{"compound": "t-Hf0.5Zr0.5O2 (101) slab in vacuum (P42/nmc, 6 cation layers)", "system": "hkl for a, b, c = 3.6, 3.6, 5.2 Å, Hf and Zr on alternating planes, no adsorbates, 1 Be_Hf and 1 V_O in each 45 Å² surface cell, dopants in cation layer 1", "method": "r2SCAN on r2SCAN+rVV10 geometries", "remark": "not checked against measurements; the doped film is only metastable", "doping energy per Be atom, wurtzite BeO source and m-HfO2 sink [eV per Be]": 0.911, "ΔE_vac(doped) − ΔE_vac(undoped) with ΔE_vac taken as dopant-side face minus far face [eV]": -0.06}